Simulation summary

r²SCAN predicts that Sr2CrO5 [C2/m, no. 12] (remark: elastically unstable) has a ρ of 3.95 g/cm^3.
r²SCAN predicts that YCo4Ga8 [I4/mmm, no. 139] has a ρ of 7.94 g/cm^3.